formula & symmetry & lab value & theory & result \\
\hline
L12 TiRh3 & - & a = 3.823 Å (AuCu3 type, alloys with 73 to 80 at.% Rh), density = 10.51 g/cm³ & r2SCAN & lattice constant a 3.821 Å; density 10.62 g/cm³; mean distance to the nearest neighbour 2.702 Å \\
orthorhombic LaYW2N6 & #38 & - & HSE06 & computed smallest direct gap 2.338 eV \\